Calculations on the gas-phase ion-pair formation e⁻ + HfCl3(OiPr) → HfCl2(OiPr)⁺ + Cl⁻ + e⁻ with B2GP-PLYP-D3(BJ)//ωB97X-D3(BJ) (remark: not checked against measurements) yield a 0 K thermochemical threshold energy of 8.75 eV.

Calculations on an O atom (bonded to 2 In and 1 Zn; 3.90 Å from the defect) at an O vacancy (charge 0; the missing O was bonded to 2 In, 1 Ga and 1 Zn; nearest metals Ga at 1.7 Å, In at 2.0 Å, In at 2.2 Å, Zn at 2.2 Å and Zn at 3.1 Å) in In-Ga-Zn oxide (amorphous, 2:1:1 metal atomic ratio) with DFT (r2SCAN) (remark: such values missed their lab check; a learned potential made the glass; it may ionize in a larger cell) yield a C_Q(¹⁷O) of 5.38 MHz and a η (EFG) of 0.65.

Calculations on C at the Σ19(331)[1-10] STGB in fcc Cu (one segregated atom for every 1.11 nm² of boundary) with DFT (r2SCAN) (remark: only its sign was checked against measurements) yield a Rice-Wang change in cleavage work per impurity atom (negative when embrittling), impurity at its minimum-energy site on either cleaved surface of 0.31 eV and a W_sep(segregated) − W_sep(clean), solute at the lowest-energy site on either fracture surface of 0.04 J m-2.

With PBE0-D3(BJ)/SMD//B3LYP-D4, we obtain for the aqueous reaction HF + SiH3(OSiH3) → SiH3F + SiH3(OH) (undissociated molecules at 1 mol/L in pure water, no explicit solvent) (remark: checked against only a few measurements; the continuum hydrates HF too weakly) a Gibbs free energy change for the reaction at 25 °C of -23.7 kJ/mol.

Calculations on an extra Be atom in amorphous SiO2 (charge 0, mean over cells' lowest sites) with r²SCAN+rVV10 on r²SCAN geometries (remark: not checked against measurements; a learned potential made the glass) yield a heat of solution relative to bulk Be of 0.22 eV and an incorporation energy relative to an isolated Be atom of -3.66 eV.

Calculations on an O atom (in CH4GaO; bonded to H and Ga, and to Ga of the surface) of the adsorbed product of the step O-GaMe2* + H2O → O-GaMe(OH)* + CH4 (earlier: GaMe3 binds at O-H and loses Me as CH4) on am-InGaZnO4 with a surface OH concentration of 6.9 per nm² (adsorbate coverage of 0.86 per nm²) with PBEsol ΔSCF on r²SCAN+rVV10 geometries (remark: its lab check passed, but had no case like this; one small patch, and a learned potential made the glass; the surface is metastable, as it has a lower form; the product may have lower forms) yield an E_B(O 1s) (adsorbate-free surface E_vac = 0, calibrated to one experimental line) of 537.59 eV and a ΔBE(O 1s) vs. the substrate peak of 2.95 eV.

With hybrid DFT (HSE06), we obtain for oxygen vacancy (V_O) close to the interface between amorphous HfO2 and amorphous In3GaZn2O8 (distance to interface 1 = 2.0 Å, in a-HfO2, nearest neighbors 2 × Hf, 1 × Zn) (remark: one site in one model; the carrier is trapped on other atoms nearby; not converged with the cell's size; a lower structure may be missing; this method missed its lab check) an effective correlation energy U_eff at charge state +1 of -0.68 eV.

With B2GP-PLYP-D3(BJ)//ωB97X-D3(BJ), we obtain for gaseous Ru(allyl)2(cod) (name: bis(allyl)(1,5-cyclooctadiene)ruthenium) (remark: not checked against measurements; an electronic state is unsure) an ionization energy without geometry relaxation of 7.73 eV.